Calculated properties

When an In atom (neighbours O at 2.12, 2.13 and 2.20 Å; H at 1.93 Å; nearest metal Ga at 2.85 Å; 1.93 Å from the defect) at an O vacancy holding one H (charge 0; as H on metal; the missing O was bonded to 2 In, 1 Ga and 1 Zn; nearest metals In at 2.0 Å, Zn at 2.2 Å, Ga at 2.4 Å, In at 2.9 Å and Ga at 3.5 Å) in amorphous mixed oxide of indium, gallium and zinc in the atomic proportions 2:3:1 is calculated with r2SCAN (remark: a learned potential made the glass; it may ionize in a larger cell; this form is never the stable one in HSE06), the net s spin on the atom (in its PAW sphere) is 0.024 electrons, the net p spin on the atom (in its PAW sphere) is 0.050 electrons and the net d spin on the atom (in its PAW sphere) is 0.016 electrons. We ran r2SCAN on an In atom (bonded to 5 O and 1 H; to 6 O without the defect; 2.31 Å from the defect) at an O vacancy holding one H (charge +1; as H on metal; the missing O was bonded to 4 In; nearest metals In at 2.0 Å, In at 2.2 Å, In at 2.2 Å, In at 2.3 Å and Ga at 3.3 Å) in amorphous mixed oxide of indium, gallium and zinc in the atomic proportions 3:2:1 (remark: such values missed their lab check, which had only other elements; a learned potential made the glass) and found that its quadrupole coupling C_Q of ¹¹⁵In is -197 MHz and its field-gradient asymmetry η is 0.65.